Calculated properties

compound	space group	case	theory	remark	result
cryolite-type Na3ScF6	-	S substituting for F, site 4e at 0.25 0.71 0.42	DD-RSH-CAM	further charges may be stable	(+3/+1) CTL above the VBM 6.05 eV; (+3/+1) CTL below the CBM 7.88 eV; (+1/0) CTL above the VBM 7.12 eV; donor ionization energy (+1/0) 6.81 eV; acceptor ionization energy (0/-1) 8.36 eV; (0/-1) CTL below the CBM 5.58 eV
alpha-Zn2V2O7	-	F substituting for O, site 8f at 0.22 0.42 0.11	r2SCAN with HSE06 band edges	-	(+1/0) CTL above the VBM 2.66 eV; donor ionization energy (+1/0) 1.38 eV
La2GaN3	C2/c	Cr on Ga's site	r2SCAN with HSE06 band edges	further charges may be stable	(0/-2) CTL above the VBM 2.36 eV; (0/-2) CTL below the CBM 0.27 eV; (-2/-3) CTL above the VBM 2.56 eV; (-2/-3) CTL below the CBM 0.07 eV
monoclinic ZrO2	P2_1/c	N substituting for O next to C substituting for O	HSE	a level of C_O–N_O may be missing	(+5/+3) CTL above the VBM 2.50 eV; (+5/+3) CTL below the CBM 2.71 eV; (+3/+2) CTL above the VBM 2.98 eV; (+3/+2) CTL below the CBM 2.23 eV; (+2/+1) CTL above the VBM 3.20 eV; (+2/+1) CTL below the CBM 2.01 eV